First-principles data

r2SCAN run on half-Heusler MnAuSn, (100)-oriented surface finished: WF = 4.4 eV
r2SCAN run on NaCu2NbS4 (Ama2) finished: ΔH_f = -0.9 eV atom⁻¹
PBEsol run on V3GeN (Cmcm), (130) surface finished: surface energy γ = 1.6 J/m2
r2SCAN+rVV10 run on Cu1 Mn1 Rb1 Se2 (I-4m2) finished: modulus of rigidity = 21 GPa, Young's modulus (Y) = 53 GPa
r2SCANh run on HfCd8Sn4Ge3P16 (I-4) finished: calculated band gap E_g = 1.8 eV
HSE06 run on Bi3Ga5O12 (Ia-3d) finished: cell volume per atom = 12 Å³/atom
r2SCAN run on Ba2Ag3In2 (Cmcm) finished: mass density = 6.80 g/cm3, energy above the convex hull of competing phases = 47 meV/atom, cohesive energy E_c = 2.86 eV atom⁻¹, total DOS at the Fermi energy = 0.49 per eV per atom
r2SCAN run on In1 Rh3 Se2 Sn1 (R-3m) finished: ΔH_f = -0.5 eV atom⁻¹
r2SCAN run on F40 In8 Mg7 Mo1 (P-1) finished: mass density = 4.30 g/cm3, energy above the convex hull of competing phases = 56 meV/atom, cohesive energy E_c = 4.39 eV atom⁻¹, total DOS at the Fermi energy = 0.06 per eV per atom
r2SCAN run on ordered Cd0.2Zn0.8Te (P3m1), (11-20)-oriented surface finished: surface energy γ = 0.2 J/m2
r2SCAN run on As1 Os1 Se1 (P21/c) finished: modulus of rigidity = 108 GPa, Young's modulus (Y) = 264 GPa
r2SCAN+rVV10 run on Ag2 S3 (Fdd2), (111)-oriented surface finished: surface energy γ = 0.3 J/m2
HSE06 run on Al31 Bi16 Sb16 Zr1 (C2) finished: calculated band gap E_g = 0.8 eV
an independent-particle absorption spectrum (r2SCAN+rVV10, shifted to HSE06's gap) run on Ge1 Hg2 Se4 (I-4), gap: HSE06, wavelength: 589, thickness: 500 finished: calculated energy of the absorption threshold above the fundamental gap = 0.05 eV, refractive index at a wavelength of 589 nm = 3.39, Δn(589 nm) = 0.112
HSE06 run on C1 Pd2 Y6 (P21/c) finished: calculated band gap E_g = 0.0 eV
r2SCAN run on Cd1 Cu2 Sn1 Te4 (I-4), (123)-oriented surface finished: surface energy γ = 0.4 J/m2